transition-state theory on HSE06-D3(BJ)//r²SCAN+rVV10 gives the reaction Si3H8(g) → Si2H5* + SiH3* (dissociative adsorption) at the two atoms of one dimer (bare Si and bare Si) on Si(001)-(2×1):H surface, apart from the reacting sites (surface cell area 2.36 nm²) (remark: r2SCAN+rVV10 missed its lab check on barriers; a lower path may exist) a log10 of the rate constant in s⁻¹ from the adsorbed state at 800 °C of 9.9 and a log10 of the rate constant in s⁻¹ from the adsorbed state at 1000 °C of 10.4.
transition-state theory on r²SCAN+rVV10 gives the reaction GaCH3(g) + H* → GaH(CH3)* (insertion in a surface bond) at a surface Ge atom next to Si on H:Si(001)-2×1 (2.36 nm² surface cell) (remark: not checked against measurements) a log10 of the rate constant (s⁻¹) for reaction from the adsorbed state at 800 °C of 8.7 and a log10 of the rate constant (s⁻¹) for reaction from the adsorbed state at 1000 °C of 9.3.
transition-state theory on RPBE//r²SCAN+rVV10 gives the reaction CH3* + H* → CH4(g) (recombinative desorption) at two bonded surface atoms (Ga-CH3 and P-H) on otherwise clean In0.5Ga0.5P(110) (1.36 nm² cell) (remark: r2SCAN+rVV10 missed its lab check on barriers; a higher saddle may lie on the way; one random arrangement of the alloy) a log10 of the rate constant in s⁻¹ at 400 °C of 0.9, a log10 of the rate constant in s⁻¹ at 550 °C of 3.2 and a log10 of the rate constant in s⁻¹ at 700 °C of 4.7.
transition-state theory on HSE06-D3(BJ)//r²SCAN+rVV10 gives the reaction O-H* + SiMe3Cl → O-SiMe3* + HCl (first ligand exchange) on α-cristobalite SiO<sub>2</sub>(101) terminated by 4.9 non-geminal single silanol groups per nm² (surface cell area 1.63 nm²) (remark: r2SCAN+rVV10 missed its lab check on barriers) a log10 of the rate constant in s⁻¹ from the adsorbed state at 300 °C of 2.0 and a log10 of the rate constant in s⁻¹ from the adsorbed state at 400 °C of 3.4.